Computed values

crystal & space group & theory & result \\
\hline
K2PbSnBr6 & R3 & r2SCAN+rVV10 & band centre from the valence band top (filled shells, Sn 5s) -5.32 eV; electrons per atom (filled shells, Sn 5p) 1.5; electrons per atom (filled shells, Br 4p) 5.5; band centre from the valence band top (filled shells, Br 4p) -2.52 eV \\
Rb$_3$KNp$_2$Se$_6$ & C2/m & r2SCAN+rVV10 & band centre from the valence band top (filled shells, Np 5f) -0.83 eV; electrons per atom (filled shells, Se 4p) 4.7; band centre from the valence band top (filled shells, Se 4p) -1.50 eV \\
Rb$_2$Pa$_2$S$_5$ & Cmce & r2SCAN+rVV10 & band centre from the valence band top (filled shells, S 3p) -3.72 eV \\
CaLaAsTe & R3m & r2SCAN+rVV10 & band centre from the valence band top (filled shells, As 4p) -1.06 eV; electrons per atom (filled shells, Te 5s) 1.8; band centre from the valence band top (filled shells, Te 5s) -10.41 eV; electrons per atom (filled shells, Te 5p) 5.0; band centre from the valence band top (filled shells, Te 5p) -2.04 eV \\
CuCrHfS4 & P2/m & r2SCAN & band centre from the valence band top (filled shells, S 3p) -3.54 eV \\
Cu$_2$GeTeS$_2$ & Imm2 & r2SCAN & band centre from the valence band top (filled shells, Te 5s) -12.23 eV; electrons per atom (filled shells, Te 5p) 4.3; band centre from the valence band top (filled shells, Te 5p) -3.89 eV; electrons per atom (filled shells, S 3p) 4.8; band centre from the valence band top (filled shells, S 3p) -4.53 eV \\
RbCaUBr6 & P-31c & r2SCAN+U & band centre from the valence band top (filled shells, Br 4p) -3.29 eV \\
NaTl$_2$CdCl$_5$ & Cmc2$_1$ & r2SCAN+rVV10 & band centre from the valence band top (filled shells, Cl 3p) -2.08 eV \\
RbGdTeS & R3m & r2SCAN+rVV10 & band centre from the valence band top (filled shells, Te 5s) -9.87 eV; electrons per atom (filled shells, Te 5p) 4.8; band centre from the valence band top (filled shells, Te 5p) -1.46 eV; electrons per atom (filled shells, S 3p) 4.9; band centre from the valence band top (filled shells, S 3p) -2.53 eV \\
TlAg$_2$GaTe$_4$ & I$\bar{4}$ & r2SCAN+rVV10 & band centre from the valence band top (filled shells, Ga 4s) -7.26 eV; electrons per atom (filled shells, Ga 4p) 1.9; electrons per atom (filled shells, Te 5s) 1.7; band centre from the valence band top (filled shells, Te 5s) -11.33 eV; electrons per atom (filled shells, Te 5p) 4.4; band centre from the valence band top (filled shells, Te 5p) -2.64 eV \\
Na$_3$Tl$_3$CdCl$_8$ & R$\bar{3}$m & r2SCAN+rVV10 & band centre from the valence band top (filled shells, Cl 3p) -1.83 eV \\
KPbSnBr$_5$ & C2/c & r2SCAN+rVV10 & band centre from the valence band top (filled shells, Sn 5s) -4.83 eV; electrons per atom (filled shells, Sn 5p) 1.5; electrons per atom (filled shells, Br 4p) 5.4; band centre from the valence band top (filled shells, Br 4p) -2.00 eV \\
Cs2ZnTiS4 & Fddd & r2SCAN+rVV10 & band centre from the valence band top (filled shells, S 3p) -1.45 eV \\
Cs$_3$GaBi$_2$ & Ibam & r2SCAN+rVV10 & band centre from the valence band top (filled shells, Bi 6s) -10.00 eV; electrons per atom (filled shells, Bi 6p) 4.1; band centre from the valence band top (filled shells, Bi 6p) -1.13 eV \\
K$_2$Sn$_2$S$_3$ & I2$_1$3 & r2SCAN+rVV10 & band centre from the valence band top (filled shells, S 3p) -2.34 eV \\
Ra$_2$SnTe$_2$S$_2$ & P2$_1$/m & r2SCAN+rVV10 & band centre from the valence band top (filled shells, Te 5p) -1.46 eV; electrons per atom (filled shells, S 3p) 5.0; band centre from the valence band top (filled shells, S 3p) -2.20 eV \\
CsHgScSe$_3$ & Cmcm & r2SCAN+rVV10 & band centre from the valence band top (filled shells, Se 4p) -2.15 eV \\
KPbAs & P63mc & r2SCAN+rVV10 & band centre from the valence band top (filled shells, As 4s) -10.19 eV; electrons per atom (filled shells, As 4p) 3.8; band centre from the valence band top (filled shells, As 4p) -2.06 eV \\
CaLaCuTe3 & Cmcm & r2SCAN+rVV10 & band centre from the valence band top (filled shells, Te 5s) -10.77 eV; electrons per atom (filled shells, Te 5p) 4.8; band centre from the valence band top (filled shells, Te 5p) -2.37 eV \\
KTl$_2$SbCl$_6$ & R3 & r2SCAN+rVV10 & band centre from the valence band top (filled shells, Sb 5s) -6.92 eV; electrons per atom (filled shells, Sb 5p) 1.9; electrons per atom (filled shells, Cl 3p) 5.5; band centre from the valence band top (filled shells, Cl 3p) -2.12 eV \\
SrAu$_2$GeSe$_4$ & I222 & r2SCAN+rVV10 & band centre from the valence band top (filled shells, Se 4p) -3.41 eV \\
CsTl$_2$MnBr$_6$ & P2$_1$/c & r2SCAN+U+rVV10 & band centre from the valence band top (filled shells, Mn 3d) -3.88 eV; electrons per atom (filled shells, Br 4p) 5.4; band centre from the valence band top (filled shells, Br 4p) -1.78 eV \\
NaLi2CeSb2 & P-3m1 & r2SCAN & band centre from the valence band top (filled shells, Sb 5p) -1.76 eV \\
NiPaSn2S5 & Cmc21 & r2SCAN+rVV10 & band centre from the valence band top (filled shells, Sn 5s) -5.80 eV; electrons per atom (filled shells, Sn 5p) 1.6; electrons per atom (filled shells, S 3p) 4.5; band centre from the valence band top (filled shells, S 3p) -3.50 eV \\
C$_{12}$H$_4$Cl$_4$S$_4$ & P2$_1$/c & r2SCAN+rVV10 & band centre from the valence band top (filled shells, Cl 3p) -3.51 eV \\
CdZn$_3$Al$_8$S$_{16}$ & R3m & r2SCAN & band centre from the valence band top (filled shells, S 3p) -2.42 eV \\
SrLuCuSeS$_2$ & Cmcm & r2SCAN & band centre from the valence band top (filled shells, Se 4p) -3.18 eV; electrons per atom (filled shells, S 3p) 5.0; band centre from the valence band top (filled shells, S 3p) -3.03 eV \\
Rb$_2$Cu$_2$ThS$_4$ & C2/m & r2SCAN & band centre from the valence band top (filled shells, Th 5f) -2.09 eV; electrons per atom (filled shells, S 3p) 4.9; band centre from the valence band top (filled shells, S 3p) -3.23 eV \\
Cu$_2$B$_2$Se$_3$S & C2 & r2SCAN & band centre from the valence band top (filled shells, S 3p) -5.35 eV \\
K$_3$NbBr$_2$Cl$_6$ & C2/m & r2SCAN+rVV10 & band centre from the valence band top (filled shells, Cl 3p) -2.87 eV \\
Rb$_2$MgNpS$_4$ & P2/m & r2SCAN+rVV10 & band centre from the valence band top (filled shells, S 3p) -1.88 eV \\
Be$_2$Sn$_2$As$_3$P & C2 & r2SCAN & band centre from the valence band top (filled shells, As 4p) -2.97 eV; electrons per atom (filled shells, P 3p) 3.6; band centre from the valence band top (filled shells, P 3p) -3.26 eV \\